Formula; Space group; measured; Theory; Result
Sn3O4; Pbam; Sn3O4 (phase not stated): optical gap 2.73 eV (microwave-hydrothermal flower-like microspheres); HSE06; calculated energy band gap 1.78 eV
FrKBr2; R-3m; -; r2SCAN+rVV10; effective mass of electrons 0.37 mₑ
B11 TiAg; -; -; r2SCAN; ρλ product along the least favorable axis 21.0 ×10⁻¹⁶ Ω m²
Ti4CrSi3; I4/mcm; -; r2SCAN; electronic density of states at the Fermi level N(E_F) 0.52 per eV per atom